LDA run on RbScGeBr6 (P312) finished: ⟨ε∞⟩ = 3.765, directionally averaged long-wavelength refractive index = 1.940, birefringence Δn (ne − no) = -0.318
PBEsol run on Ga2Y2BN5 (Imm2) (remark: doubtful) finished: ⟨ε∞⟩ = 7.559, directionally averaged long-wavelength refractive index = 2.749
PBEsol run on Zn4Se3SF4 (P1) finished: ⟨ε∞⟩ = 4.188, directionally averaged long-wavelength refractive index = 2.046
r2SCAN+D3(BJ) run on Zn4InGaO7 (P63/mmc), (11-20) biaxial strain, ε∥ = -3.6%, ε⊥ = 0 finished: ⟨ε∞⟩ = 4.016, directionally averaged long-wavelength refractive index = 2.004